When a neutral Bᵢ center in MgYSc₂Cu₄ (space group No. 166) (32 atoms per supercell) is calculated with DFT (PBEsol), the electronic DOS in a window of about ±0.4 eV centered on the Fermi energy is 0.650 states/eV per atom.
We ran HSEsol on Nb₃Mo₃AgAl (space group No. 146) and found that its electronic DOS in a window of about ±0.4 eV centered on the Fermi energy is 0.775 states/eV per atom.
When a W_{Nb} center in HfNbCuSi₂ (space group No. 12) (substituted fraction x = 1/6) is calculated with DFT (PBEsol), the electronic DOS in a window of about ±0.4 eV centered on the Fermi energy is 0.308 states/eV per atom.
When Li substituting for Au (6-fold site) in YPdAu4 (space group R3m) (1 in 16) is calculated with DFT (r2SCAN), the electronic DOS in a window of about ±0.4 eV centered on the Fermi energy is 0.382 states/eV per atom.
When ZrCo₂Zn (space group No. 225) is calculated with optPBE-vdW, the electronic DOS in a window of about ±0.4 eV centered on the Fermi energy is 0.554 states/eV per atom.
We ran DFT (PBEsol) on MgScSe₂ (space group No. 164) and found that its electronic DOS in a window of about ±0.4 eV centered on the Fermi energy is 0.349 states/eV per atom.
When a neutral V_{W} center (next to 4 Mo and 4 W) in W₅Mo₂ (space group No. 166) (28 atoms per supercell) is calculated with r²SCAN+SOC, the electronic DOS in a window of about ±0.4 eV centered on the Fermi energy is 0.473 states/eV per atom.
We ran r²SCAN+rVV10 on Cd substituting for Pd in RhPdGa (space group I4mm) (1 in 9) and found that its electronic DOS in a window of about ±0.4 eV centered on the Fermi energy is 0.558 states/eV per atom.